Simulation summary

r2SCAN+U run on CaFe4P4O16 [P1] finished: electron density-of-states effective mass = 15 mₑ, CB effective density of states at 300 K = 1.4e+21 per cm³, energy difference from the first conduction band to the next with the same spin = 0.03 eV, energy separation to the opposite-spin conduction band minimum = 0.05 eV, m_h* (DOS) = 17 mₑ, effective valence band density of states (300 K) = 1.7e+21 per cm³
hybrid DFT (HSE06) run on KTl4Cl5 [Immm] finished: calculated minimum vertical gap between the valence and conduction bands = 3.42 eV, calculated E_gap with SO coupling = 3.15 eV, calculated direct band gap with SOC = 3.19 eV
r2SCAN+rVV10 run on C17H14O5S [P-1] finished: E_form = -0.24 eV per atom
DFT (r2SCAN) run on Y8As4PS3 [R-3m] finished: barycentre of the filled part of the P 3p band referenced to the Fermi energy = -3.32 eV, 3p-projected electron count per S site in the occupied bands = 4.7, barycentre of the filled part of the S 3p band referenced to the Fermi energy = -5.19 eV